DFT results

[WC] ordered CsMgZn3As1.5P1.5 (Fmm2), Fmm2 ordered phase, 47% dissimilar pairs (remark: doubtful: it includes the strain energy of another functional's geometry): E_form = -0.38 eV atom⁻¹
[DFT-r2SCAN] WRe2S2Se2Te2 (P3m1) (remark: doubtful: it includes the strain energy of another functional's geometry): E_form = -0.23 eV atom⁻¹
[DFT-PBEsol] Ru2Ni3Ag3 (Pmm2): E_form = 0.50 eV atom⁻¹
[SevenNet-l3i5 (machine-learned potential)] MnCu14Sn (P4/mmm): E_form = 0.05 eV atom⁻¹
[DFT-PBEsol] Ag3NbSe3Te (R3m): E_form = -0.34 eV atom⁻¹
[DFT-PBEsol] Y2ZnIn (P4/mmm): E_form = -0.48 eV atom⁻¹
[DFT (LDA)] Sb2AsBi (I-42d) (remark: doubtful: it includes the strain energy of another functional's geometry): E_form = 0.13 eV atom⁻¹
[DFT (LDA)] Sc3AlSe3S3 (R3) (remark: doubtful: it includes the strain energy of another functional's geometry): E_form = -1.60 eV atom⁻¹
[r²SCAN+D3(BJ)] C2H7ClN4O4Se (P-1): E_form = -0.25 eV atom⁻¹
[LDA+SOC] 1T-SiTe2: E_form = 0.02 eV atom⁻¹
[DFT-HSE06] NiPbH6 (R-3m) (remark: doubtful: it includes the strain energy of another functional's geometry): E_form = 0.20 eV atom⁻¹
[DFT-HSE06] Na4SO5 (I4): E_form = -1.47 eV atom⁻¹
[DFT-HSE06] PdNiSn (P-62m): E_form = -0.43 eV atom⁻¹
[DFT-HSE06] MnGa2SbO8 (Cmmm) (remark: doubtful: it includes the strain energy of another functional's geometry): E_form = -1.49 eV atom⁻¹
[vdW-DF-cx] CrS (P63/mmc) (remark: not the ground state): E_form = -0.64 eV atom⁻¹; vs lab value: CrS (phase not stated): formation enthalpy = -155.7 kJ/mol (298 K)
[DFT (LDA)] ordered NiBr0.5Cl1.5 (P1), P1 ordered phase, 36% dissimilar pairs (remark: doubtful: it includes the strain energy of another functional's geometry): E_form = -0.60 eV atom⁻¹